Computed values

[r2SCAN+rVV10] PdCu3(111) (Pm-3m) with a VIr3(111) (Pm-3m) overlayer: interfacial work of separation = 4.35 J/m², shortest nearest-neighbor distance across the interface = 2.63 angstrom, contact potential difference = 0.65 eV
[r2SCAN+rVV10 with HSE06 band edges] ZrSi(001) (Cmcm) deposited on GaN(110) (F-43m) (remark: this method failed a lab check: a barrier's change between two metals on one substrate): n-SBH = 0.96 eV, p-SBH = 2.05 eV
[a dielectric-dependent hybrid with spin–orbit coupling] interface of LaGaO3 with KTaO3 on a (001) KTaO3 substrate: valence-band edge of LaGaO3 above that of KTaO3 = 0.059 eV, calculated band gap Eg of LaGaO3 = 5.462 eV, calculated band gap Eg of KTaO3 = 3.775 eV
[r2SCAN+rVV10 with HSE06 band edges] Au(111)/ZnTiO3(0001): n-SBH = 2.95 eV
[DFT (r2SCAN)] crystalline TaZrC2–Al2O3 interface, with 4.5 O/nm² at the interface (remark: a learned potential made the glass; this method failed its lab check): effective metal work function = 3.900 eV
[r2SCAN+rVV10] CsGeI3(11-20) (R3m) with a NiSi2(110) (Fm-3m) overlayer (remark: this method failed a lab check: work of separation): interfacial work of separation = 0.24 J/m²
[r2SCAN with hybrid band edges] Ti0.6Nb0.4O2.2 on top of 4H-SiC (remark: a learned potential made the glass; this method failed a lab check: barrier for electrons): conduction band offset (Ti0.6Nb0.4O2.2 minus 4H-SiC) = -0.328 eV
[r2SCAN+rVV10] Cs2O(10-14) (R-3m) with a BaSrTi2O6(110) (I4mm) [perovskite (100)] overlayer: interfacial work of separation = 2.07 J/m², shortest nearest-neighbor distance across the interface = 1.80 angstrom, interfacial dipole shift = 3.48 eV